First-principles data

aluminum nitride, Mo_{Al} center, charge 0, spin 1/2, about Cs symmetry, nucleus: Al with 4 N at 1.87 to 1.89 Å, 3.19 Å from the atom with the most spin, mean of 2 alike by PBEsol on HSE06 geometries (remark: the ground state is unsure) → ²⁷Al C_Q -1.92 MHz, Voronoi atomic spin population ρ 0.005 electrons